compound  symmetry  case  functional  remark  result
LuFe$_{4}$B  P6/mmm  -  r2SCAN meta-GGA  -  K$_{0}$ 161 GPa
SiTeS  P-1  temperature: 600, bands: hse06, carriers: electrons, doping: 19  r2SCAN's bands fitted to HSE06's (with spin-orbit coupling)  -  E$_{g}$ of the adopted band structure in HSE06 with spin-orbit interaction 2.47 eV
Pr$_{2}$Pt$_{2}$In  P4/mbm  (100) face  DFT (PBEsol)  -  surface energy γ 1.18 J/m2
Bi(TeO$_{3}$)I  P2$_{1}$/c  -  r2SCAN+rVV10  -  E$_{form}$ -1.11 eV per atom
KScGe$_{2}$O$_{6}$  C2/c  -  r2SCAN meta-GGA  -  net magnetic moment μ 0.00 μB per atom
CuMg$_{2}$AlSe$_{4}$  I$\bar{4}$  -  r2SCAN+rVV10  -  E$_{form}$ -1.08 eV per atom
ZnHfN$_{2}$  P3m1  temperature: 300, mass of: N, mass: 4.0  Boltzmann equation in r2SCAN, with N's mass set to 4  -  relative coherence contribution to the lattice thermal conductivity at 300 K (BTE, r2SCAN, one element's mass changed) 1.68 %; four-phonon contribution to the total scattering rate of heat-carrying phonons at 300 K with one element's mass modified (BTE, r2SCAN) 7.9 %; κ-weighted median phonon MFP at 300 K with mass substitution on one element (Boltzmann transport, r2SCAN meta-GGA) 40.5 nm; BTE-calculated LTC along the a axis at 300 K using r2SCAN with one element assigned a different mass 11.48 W m⁻¹ K⁻¹; κ$_{L}$ along b at 300 K (r2SCAN, phonon BTE, modified mass for one element) 11.48 W m⁻¹ K⁻¹; c-axis lattice thermal conductivity at 300 K from the Boltzmann transport equation in r2SCAN with the atomic mass of one element altered 8.10 W m⁻¹ K⁻¹
ZrTi$_{3}$N$_{4}$  Cmmm  -  DFT (PBEsol)  -  G 184 GPa; tensile modulus 455 GPa
La$_{3}$Re$_{2}$O$_{10}$  C2/m  -  r2SCAN meta-GGA  -  density ρ 7.87 g/cc; formation energy with respect to competing phases -24 meV/atom; cohesive energy (E$_{coh}$) 6.54 eV per atom
SNAS (Sr$_{3}$Al$_{3}$NbSi$_{2}$O$_{14}$)  -  (11$\bar{2}$0) face  r2SCAN meta-GGA  may be polar  surface energy γ 1.25 J/m2
LiTa$_{3}$B$_{8}$  P6/mmm  -  r2SCAN, quasi-harmonic to first order  -  r²SCAN orientation-averaged coefficient of linear thermal expansion at 300 K 7.6 ×10⁻⁶ K⁻¹; r²SCAN mean coefficient of linear thermal expansion (CLTE) between 300 and 1000 K 9.57 ×10⁻⁶ K⁻¹; r2SCAN-calculated mean Grüneisen constant at 300 K 1.41; thermal pressure coefficient αK_T at 300 K calculated with r²SCAN 4.11 MPa/K
dibismuth tritelluride  R$\bar{3}$m  -  Meep, on r2SCAN with the gap of HSE06  -  extinction ratio of the wire-grid polariser at a wavelength of 193 nm 9.7 dB; WGP transmission T (λ = 193 nm) 25 %
NaBiTe$_{2}$  R$\bar{3}$m  -  HSE06 hybrid DFT  -  calculated bandgap 1.57 eV
Ca2GdRuO6  P21/c  -  r2SCAN meta-GGA  -  net magnetic moment μ 0.00 μB per atom
Ti$_{5}$VC$_{6}$  C2/m  -  r2SCAN meta-GGA  -  G 203 GPa; tensile modulus 488 GPa
cubic lead scandium tantalum oxide  Fm$\bar{3}$m  (110) face  r2SCAN meta-GGA  -  surface energy γ 1.06 J/m2